Computed values

O-deficient site (V_O) with 2 F added, close to the a-HfO2/a-In3GaZn2O8 interface, 0.5 Å from interface 1 on the amorphous In3GaZn2O8 side by HSE06 hybrid DFT (remark: one site in one model; shallow levels aren't counted) => stable charge q between the valence and conduction band edges of a-In3GaZn2O8 0.00 e
O-deficient site (V_O) with added F close to the a-Al2O3/a-In3GaZn2O8 interface, 0.4 Å from interface 1 on the amorphous In3GaZn2O8 side by HSE06 hybrid DFT (remark: one site in one model; shallow levels aren't counted) => stable charge q between the valence and conduction band edges of a-In3GaZn2O8 1 e